transition-state theory with Eckart tunneling on PBE0-D3(BJ)//ωB97X-D3(BJ) gives the gas-phase reaction IrF₆ + HCOOH → Ir(HCOO)F₅ + HF (remark: the same calculation in ωB97M-V missed its lab check on rates; strong spin-orbit coupling is left out) a log10 of the rate constant in cm³ molecule⁻¹ s⁻¹ (100 °C, high-pressure limit) of -33.2, a log10 of the rate constant in cm³ molecule⁻¹ s⁻¹ (200 °C, high-pressure limit) of -28.7, a log10 of the rate constant in cm³ molecule⁻¹ s⁻¹ (300 °C, high-pressure limit) of -25.8 and a log10 of the rate constant in cm³ molecule⁻¹ s⁻¹ (400 °C, high-pressure limit) of -23.7.
r2SCAN gives an O atom (neighbours Ga at 1.83 Å (which has 4 O), Ga at 1.94 Å (5 O), Zn at 2.25 Å (5 O), In at 2.38 Å (6 O); 2.39 Å from the defect) at an O vacancy (charge +2; the missing O was bonded to 2 Ga and 1 Zn; nearest metals Zn at 1.6 Å, Ga at 2.4 Å, Ga at 2.7 Å, Zn at 3.5 Å and Ga at 3.5 Å) in a-InGaZnO (In:Ga:Zn = 2:3:1) (remark: not checked against measurements; a learned potential made the glass; without the cell's charged background, about 0.2 eV higher per unit of positive charge; with the core hole its sign may differ) an initial-state O 1s binding-energy shift (relative to its element's mean in the defect-free film) of 0.10 eV and an initial-state O 1s binding-energy shift (relative to the same atom without the defect) of 0.69 eV.
PBEsol gives Sb substituting for Si at the coincidence interface of B20 CoSi(001) with Ti-terminated TiN(111) (one solute atom per 1.15 nm², matched at 6:15 surface cells, rotated by 0°, TiN strained by 1.5% and -2.4%) (remark: the same calculation in r2SCAN missed its lab check; an idealized interface, with no sites tried inside the TiN; the interface was relaxed in a higher electronic state; the conductor would break within itself first) a Rice-Wang change in the work of separation per solute atom (negative if embrittling) (solute on the CoSi fracture surface) of -1.44 eV.
unimolecular rate theory on ωB97M-V//PBE0-D3(BJ) gives gaseous Al(N(CH3)2)2(CH3) (10 Pa mixed with 100 Pa of N₂) (remark: this method missed its lab check on main-group rates) a log10 of the total one-step unimolecular decomposition rate in s⁻¹ (100 °C) of -11.9, a log10 of the total one-step unimolecular decomposition rate in s⁻¹ (200 °C) of -6.6, a log10 of the total one-step unimolecular decomposition rate in s⁻¹ (300 °C) of -3.2, a log10 of the total one-step unimolecular decomposition rate in s⁻¹ (400 °C) of -0.7 and a temperature at which the total one-step unimolecular decomposition rate reaches 0.01 s⁻¹ of 345 °C.
r2SCAN predicts that interstitial O in non-crystalline In-Ga oxide of metal ratio In:Ga = 1:1 (at a site where it rests at charge 0 as a peroxide ion, with O bonded to Ga at 1.92 Å, In at 2.27 Å, and O bonded to Ga at 1.91 Å, Ga at 2.05 Å, Fermi level at the conduction band minimum, against ½O2) (remark: a learned potential made the glass; not checked against measurements, and a related check on crystals missed; a single hole may be bound too weakly; one site in one model) has a formation energy (charge -1) of 0.49 eV.
TASK on r2SCAN geometries gives the F-43m phase of InP with C-for-P substitution at 6.25% of the P positions (doping level 1.2×10²¹ cm⁻³) (non-SOC calculation, ordered array of charge-neutral dopants, undoped r2SCAN+rVV10 cell parameters) (remark: the same calculation in HSE06 missed its lab check) a theoretical change in the band gap on doping (between the host-like band edges) of -0.262 eV.
r2SCAN gives P_Si in zincblende GeSi a Bader charge of the P atom (defect charge +1) of -0.61 e.
r2SCAN gives a free-standing 0.43 nm thick (100) film of Mo3Al [Pm-3n] (3 atomic layers, both faces Al/Mo-terminated) (remark: magnetic here, unlike the bulk, perhaps spuriously) a relaxed interlayer spacing (layers 1 and 2 from the top) of 1.172 Å and a relaxed interlayer spacing (layers 2 and 3 from the top) of 1.172 Å.
RPBE ΔSCF on r2SCAN+rVV10 geometries predicts that a C atom (bonded to O and 2 C; one of 2 alike) of intact adsorbed acetylacetone (enol) on Ru(0001)-(2×2) with 0.25 ML of O in hcp sites (coverage 0.99 × 10¹⁴ cm⁻²) (remark: its lab check passed, but had no case like this) has a core-level C 1s binding energy (from the Fermi level, calibrated to one measured line) of 285.70 eV.
ωB97X-D3(BJ) gives an intermediate minimum on the potential energy surface for the gas-phase ligand exchange ZrF₄ + AlH(CH₃)₂ → ZrHF₃ + Al(CH₃)₂F (in the singlet state, with the new bonds and those yet to be cleaved) a Al-F distance (bond that the reaction forms) of 1.82 Å and a Al-F Mayer bond order (bond that the reaction forms) of 0.57.
HSE06 predicts that a Si atom (bonded to 4 Si at 2.34 to 2.37 Å; 2.6 Å from the defect's centre; 7.5 Å into the Si from the interface) at interstitial H (charge -1; 7.9 Å into the Si from the interface) in a stack of Si₄O₅N₂ layer on the (001) surface of silicon (remark: one small model of the interface) has an intrinsic-atomic-orbital (IAO) charge of Si (ground state) of -0.02 e.
HSE06 on r2SCAN geometries predicts that an O atom (bonded to 1 In, 2 Ga and 1 Zn at 1.88 to 2.08 Å) in a-InGaZnO₄ (cooling rate 270 K/ps) (defect-free, melt-quenched sample 4) (remark: such values missed their lab check; a learned potential made the glass) has a quadrupole coupling C_Q of ¹⁷O of 2.09 MHz.
CCSD(T)//ωB97X-D3(BJ) gives the process e⁻ + MoF₂(OH) → MoF₂⁻ + OH (DEA, gas phase) (remark: not checked against measurements; a ground state's spin is unsure) a thermochemical threshold energy at 0 K of 3.02 eV.
RPBE on r2SCAN geometries predicts that vacancy-mediated Co diffusion in TiAl₃ (titanium trialuminide) [I4/mmm, No. 139] (substitutional on the Al site, paired with V_Al) (remark: not checked against measurements; the host rearranges differently round the pair and the lone vacancy) has a solute-vacancy binding energy (positive if they attract) of 0.20 eV.
HSE06 predicts that a Bi-on-Al substitution in corundum (aluminum(III) oxide) (in its lowest form at each charge) (remark: the supercell may bias an open shell's anisotropy; not checked against measurements) has a transition level above the valence band top at a hydrostatic volume change of -1.5% (+1/0) of 2.843 eV, a transition level above the valence band top at a hydrostatic volume change of +1.5% (+1/0) of 2.742 eV, a transition level above the valence band top at -2% biaxial strain in the (001) plane (+1/0) of 2.946 eV, a transition level above the valence band top at +2% biaxial strain in the (001) plane (+1/0) of 2.438 eV, a transition level above the valence band top at -1% strain under uniaxial stress along [100] (+1/0) of 2.816 eV and a transition level above the valence band top at +1% strain under uniaxial stress along [100] (+1/0) of 2.727 eV.
r2SCAN gives the (111) SISF in Al₃Sc (scandium trialuminide) [Pm-3m, No. 221] (displacement vector 1/3[-1-12]) (remark: this method missed its lab check) a fault energy of 224 mJ/m².